Compound & System & Functional & Result \\
\hline
the first transition state in the aqueous cleavage of the Si-O bond of Si(OH)3-OTi(OH)3 (a cluster model of a silicate of Ti) by water (helped by H3PO4) & 3 further explicit waters, etchant at 1 mol/L, associative path; at this point: Si-O forms & B3LYP-D4/C-PCM & internuclear distance of the scissile Si–O bond to the leaving group 1.689 Å; magnitude of the unstable-mode frequency 117 cm⁻¹; d(Si–O) of the forming bond 2.299 Å; ∠(incoming group···central atom–leaving group) 180 degrees \\
third intermediate in the aqueous cleavage of the Si-O bond of SiF3-OSiH3 (a cluster model of SiO2) by F⁻ with NH4⁺ & 3 further explicit waters, etchant at 1 mol/L, its parts already together, associative path; at this point: adduct & B3LYP-D4/C-PCM & internuclear distance of the scissile Si–O bond to the leaving group 1.952 Å \\